Computed values

SiMeCl3 adsorbed on hydroxylated monoclinic ZrO2(-111), with 4.5 bridging OH per nm², 0.75 intact molecules per nm² by r2SCAN+rVV10 (remark: partly dissociated, with a bond stretched by over 18%; at best metastable, as a reacted form is lower in r2SCAN+rVV10; a bond of the surface opens) → d_min(Cl_ads-Zr_surf) 2.61 Å, d_min(Si_ads-O_surf) 1.70 Å, d_min(H···Cl) for O-H···Cl hydrogen bonds donated by the surface 2.09 Å, largest Δr(Si–Cl) upon adsorption 0.479 Å, largest Δr(Si–C) upon adsorption 0.049 Å, largest Δr(C–H) upon adsorption -0.005 Å